Simulation summary

Task: estimate the rev-vdW-DF2 result for the band of the bend of OH bonded to Mo (mixed with the bend of OH bonded to Si; one mode per cell) at the reacting site after the step O-MoCl4* + H2O → O-MoCl3(OH)* + HCl (earlier: MoCl5 binds at O-H and loses Cl as HCl) on α-cristobalite SiO2(101) with 4.9 single silanols per nm² (1.6 nm² cell) (remark: not checked against measurements; the product may have lower forms).
Answer: I_IR per cell (E ⊥ surface) 29 km/mol

Task: estimate the DFT-PBEsol result for the band of the umbrella of SiH3 bonded to Ge (one mode per cell) at the reacting site after the step SiH4(g) → SiH3* + H* (at neighbouring atoms of two dimers in one row (bare Si and bare Ge)) on clean Si(001)-(2×1) surface (cell area 2.4 nm²) (remark: not checked against measurements; the product may have lower forms).
Answer: I_IR per cell (E ⊥ surface) 130 km/mol